DFT results

Compound & System & Theory & Remark & ⁶⁷Zn quadrupolar coupling constant C_Q [MHz] \\
\hline
a-InGaZnO (In:Ga:Zn = 2:1:3) & Zn atom (bonded to 4 O; 3.02 Å from the defect) at interstitial H (charge +1; as a hydroxyl; nearest metals Zn at 2.4 Å, In at 2.7 Å, In at 2.7 Å, Zn at 2.9 Å and Zn at 3.0 Å) & LAK on r2SCAN geometries & such values missed their lab check; a learned potential made the glass & 32.6 \\
a-Ga-Zn-O (cation ratio Ga:Zn = 1:5) & Zn atom (bonded to 4 O; 3.65 Å from the defect) at an O vacancy holding two H (charge 0; as two H on metals; the missing O was bonded to 1 Ga and 3 Zn; nearest metals Ga at 1.8 Å, Zn at 2.0 Å, Zn at 2.7 Å, Zn at 2.8 Å and Zn at 3.1 Å) & HSE06 on r2SCAN geometries & such values missed their lab check; a learned potential made the glass; the sign means little, as η is near 1 & 17.5 \\
a-In-Zn-O (cation ratio In:Zn = 1:5) & Zn atom (bonded to 4 O; 3.50 Å from the defect) at an O vacancy (charge +2; the missing O was bonded to 2 In and 2 Zn; nearest metals Zn at 2.3 Å, Zn at 2.4 Å, In at 2.4 Å, In at 2.7 Å and Zn at 2.9 Å) & HSE06 on r2SCAN geometries & such values missed their lab check; a learned potential made the glass & 21.8 \\